Simulation summary

Within r2SCAN meta-GGA, TiV4W5 in P4/mmm is found to have an average Bader volume per Ti atom of 9.9 Å3, an average Bader volume per V atom of 10.2 Å3 and an average Bader volume per W atom of 19.3 Å3.